Computed values

BaCaH4Ge2O8 (I-4) was studied in LAK (remark: doubtful: it includes the strain energy of another functional's geometry), where its formation energy referenced to the I4̄2d phases of BaH₂GeO₄ and CaH₂GeO₄ equals 28.50 meV atom⁻¹.